First-principles data

- inverse Heusler CoFe2Ge, Cu_Fe (next to 4 Fe and 4 Ge), x_Cu = 25%: DFT (LDA) DOS within ~0.4 eV of E_F 0.840 states/eV per atom, DOS spin polarization near E_F -40.57 %, cell spin magnetic moment 8.891 μB, largest atomic spin magnetic moment 2.551 μB
- AlZn (P4/nmm), C_i⁰, calculated in a cell of 32 atoms: WC (remark: doubtful) DOS within ~0.4 eV of E_F 0.312 states/eV per atom
- Al10Cu2MoW3 (P4/mmm): DFT-PBEsol DOS within ~0.4 eV of E_F 0.181 states/eV per atom
- cubic antiperovskite ZnFe3C, Au_Zn, substitution level 1/8: DFT-HSE06 (remark: doubtful: the cells may differ in a second way, such as a distortion that only some of them made, so their differences needn't come from the stated change) DOS within ~0.4 eV of E_F 0.260 states/eV per atom, DOS spin polarization near E_F -50.58 %, cell spin magnetic moment 66.49 μB, largest atomic spin magnetic moment 3.050 μB
- SnW3Se8 (P-3m1): optB88-vdW DOS within ~0.4 eV of E_F 0.559 states/eV per atom
- PtPd5Nb4 (Amm2): DFT-PBEsol DOS within ~0.4 eV of E_F 0.723 states/eV per atom, mixing energy relative to Nb2Pt3 and Nb2Pd3 in the I4/mmm structure 7.920 meV atom⁻¹
- Ni5Al (Cmmm), Sn substituting for Al, 1 in 6: HISS DOS within ~0.4 eV of E_F 0.228 states/eV per atom, DOS spin polarization near E_F -7.39 %, cell spin magnetic moment 17.88 μB, largest atomic spin magnetic moment 0.819 μB
- Ni3Ti2Si4 (P21/c): r2SCAN+SOC DOS within ~0.4 eV of E_F 0.437 states/eV per atom
- Ta2V3Sn (P63/mmc), Ga substituting for Sn, 25% Ga: DFT-r2SCAN DOS within ~0.4 eV of E_F 1.085 states/eV per atom
- InPdLa (P31m), V_La⁰, calculated in a cell of 27 atoms: r2SCAN+SOC DOS within ~0.4 eV of E_F 0.670 states/eV per atom
- Sr2IrCoSi2 (P-4m2), Ru substituting for Ir, 1 in 4: HSE12s DOS within ~0.4 eV of E_F 0.439 states/eV per atom
- MgLaAu4Zn2 (R-3m), Li substituting for Mg, 1 in 4: AM05 DOS within ~0.4 eV of E_F 0.422 states/eV per atom